DFT results

1. rutile SnO<sub>2</sub> (#136), O vacancy (V<sub>O</sub>), charge +1, spin 1/2, about C2v symmetry, nucleus: Sn with 6 O at 2.06 to 2.08 Å, 3.76 Å from the atom with the most spin, mean of 2 alike: r²SCAN on HSE06 geometries atomic spin population (Voronoi partitioning) 0.003 electrons
2. first intermediate in the aqueous cleavage of the Si-O bond of SiF3-OSi(NH2)3 (a cluster model of silicon oxynitride) by F⁻, 3 further explicit waters, etchant at 1 mol/L, associative path; at this point: adduct: B3LYP-D4/C-PCM r(Si–O_leaving) 1.633 Å
3. amorphous In-Ga-Zn oxide (In:Ga:Zn = 1:3:2), Ga atom (bonded to 4 O; 3.41 Å from the defect) at interstitial H (charge -1; as H on metal; nearest metals Zn at 1.7 Å, Zn at 1.7 Å, Ga at 2.8 Å, Ga at 3.0 Å and Ga at 3.4 Å): LAK on r²SCAN geometries (remark: such values missed their lab check; a learned potential made the glass; usually not the lowest form at this charge) ⁷¹Ga quadrupole coupling C_Q (eQV_zz/h) -16.0 MHz
4. Nb3Te4 (P63/m), r2SCAN structure: r²SCAN+SOC + Boltzmann transport with a constant mean free path (remark: the same calculation in r2SCAN missed its lab check; without dispersion, so weakly bound layers or chains may lie too far apart; a component's sign depends on the scattering that is assumed; so anisotropic that a polycrystal's value can lie far from the mean; numerically unsure, as it hardly conducts in one direction) ordinary Hall coefficient for B ∥ a and ω<sub>cτ</sub> ≪ 1 at 295 K (R<sub>H</sub> < 0 for electrons) 6.22 ×10⁻¹⁰ m³/C, R<sub>H</sub> (ordinary, B → 0, B ∥ c, T = 295 K, negative if electron-like) 128 ×10⁻¹⁰ m³/C, orientation-averaged normal Hall coefficient at 295 K (low field, negative for n-type conduction) 46.8 ×10⁻¹⁰ m³/C
5. amorphous Al2O3 with 7.2 OH per nm², carrying the product of O-H* + RuO4 → O-RuO3(OH)*, H2 adsorbed, 1.11 nm² cell: HSE06-D3(BJ)//r²SCAN+rVV10 (remark: not checked against measurements; its electronic state is in doubt; one patch of a glass that a learned potential made; the slab has a lower form) energy of molecular adsorption, with negative values meaning bound -0.13 eV
6. oxidative attack of H<sub>2</sub>O<sub>2</sub> on the Ge–Ge bond of the SiGe model cluster GeH(GeH<sub>3</sub>)(SiH<sub>3</sub>)-GeH<sub>3</sub> in aqueous solution, 3 additional explicit water molecules, 1 M etchant, single-step oxidation: ωB97M-V/SMD//B3LYP-D4 (remark: this method missed its lab check) complexation free energy at 25 °C (reactant complex minus separated reactants) 27.0 kJ mol⁻¹, relative Gibbs energy of the post-reaction complex (25 °C, separated reactants as zero) -318.2 kJ mol⁻¹
7. tetragonal CuAl<sub>2</sub> (#140), substitutional Ni impurity at the Cu site (Ni<sub>Cu</sub>): GGA-PBEsol (remark: not checked against measurements) E<sub>f</sub> − E<sub>f</sub>,min for Ni sites, Cu-rich limit bounded by zero native defect formation energy 0.00 eV, E<sub>f</sub> − E<sub>f</sub>,min for Ni sites, Al-rich limit bounded by zero native defect formation energy 0.00 eV, formation energy relative to the most stable Ni site, at the midpoint of the chemical potential range 0.00 eV
8. hydroxylated m-ZrO<sub>2</sub>(-111) with 4.5 × 10¹⁴ bridging OH/cm², reaction [C4H10O3P]H* + MoO2Cl2 → [C4H10O3P]MoO2Cl* + HCl at a full inhibitor layer of butylphosphonic acid (bound by BuPO3H2 + OH* → PC4H10O3* + H2O; 4.5 per nm²), A = 1.33 nm² per cell: ωB97M-V//r²SCAN+rVV10 (remark: not checked against measurements; a chelated product may be lower; the reference layer relaxed to a lower form) reaction energy to the adsorbed products, relative to the separated reactants -0.39 eV